Compound & Case & Method & Remark & Free-surface segregation energy from a substitutional site in bulk CoSi (negative if bound) (antisite atom on the Ru fracture surface) [eV] \\
\hline
Co substituting for Si at the coincidence interface of B20 CoSi(001) with Ru(0001) & 0.96 nm² per antisite atom, 5:15 coincidence of surface unit cells, 11.6° in-plane rotation, strain in Ru of 2.5% and -1.4% & DFT-r2SCAN & not checked against measurements; an idealized interface, with no sites tried inside the Ru; the host has moments that may be an artifact; the interface was relaxed in a higher electronic state; the conductor would break within itself first & 1.20 \\